First-principles data

Task: estimate the transition-state theory on r2SCAN+rVV10 result for a single Zr adatom at a densely packed step edge of Au(100) (remark: this method missed its lab check on barriers; the search for paths was incomplete; a lower route may have been missed; the adatom is metastable, as it's lower once it enters or rearranges the surface; a saddle lies slightly off the traced path; the prefactor is assumed, and may be tenfold off).
Answer: rate per path of hopping along the step's foot (25 °C) 7.8e+07 s⁻¹, rate per path of hopping along the step's foot (100 °C) 9.4e+08 s⁻¹, rate per path of hopping along the step's foot (250 °C) 1.8e+10 s⁻¹ and rate per path of hopping along the step's foot (400 °C) 9.5e+10 s⁻¹

Q: What does transition-state theory on r2SCAN+rVV10 with PBEsol's prefactor give for an isolated Hf atom adsorbed at the B-type ledge of Pt(111) (triangular microfacet geometry) (remark: this method missed its lab check on barriers; the adatom is metastable, as it's lower once it enters or rearranges the surface; the slab's magnetism may be an artefact)?
A: The rate per path of hopping along the step's foot (25 °C) is 8.4 s⁻¹, the rate per path of hopping along the step's foot (100 °C) is 1500 s⁻¹, the rate per path of hopping along the step's foot (250 °C) is 590000 s⁻¹ and the rate per path of hopping along the step's foot (400 °C) is 1.6e+07 s⁻¹.

Q: What does transition-state theory on RPBE with r2SCAN+rVV10's prefactor give for an isolated Cu atom adsorbed at the B-type ledge of Mg(0001) (triangular microfacet geometry) (remark: the same calculation in r2SCAN+rVV10 missed its lab check on barriers; the adatom is metastable, as it's lower once it enters or rearranges the surface)?
A: The rate per path of hopping along the step's foot (25 °C) is 3.6e+08 s⁻¹, the rate per path of hopping along the step's foot (100 °C) is 2.1e+09 s⁻¹, the rate per path of hopping along the step's foot (250 °C) is 1.5e+10 s⁻¹ and the rate per path of hopping along the step's foot (400 °C) is 4.6e+10 s⁻¹.

Task: estimate the transition-state theory on r2SCAN+rVV10 with PBEsol's prefactor result for a single Al adatom at an A-type step on Al(111) with Ti in every other edge site (remark: this method missed its lab check on barriers; the slab's magnetism may be an artefact; the added element's arrangement is assumed).
Answer: rate per path of hopping along the step's foot (25 °C) 59 s⁻¹, rate per path of hopping along the step's foot (100 °C) 9700 s⁻¹, rate per path of hopping along the step's foot (250 °C) 3.2e+06 s⁻¹ and rate per path of hopping along the step's foot (400 °C) 8.2e+07 s⁻¹